First-principles data

Formula & Symmetry & Case & Theory & Remark & Electronic density of states near the Fermi level (within about 0.2 eV) [states/eV per atom] \\
\hline
PtBi2 & Pnnm & - & PBEsol & doubtful & 0.379 \\
InAu2Sb & R-3m & (11-20) surface, 10.4 Å film & PBEsol+D3(BJ) & doubtful: the cell's symmetry or starting geometry may have kept it from a lower structure & 0.536 \\
V2RhC & R3m & (11-20) surface, 4.3 Å film & PBEsol & - & 1.131 \\
monoclinic YPt$_{2}$In & P2$_{1}$/m, No. 11 & (010) facet, 8.7 Å thick layer & PBEsol & - & 0.456 \\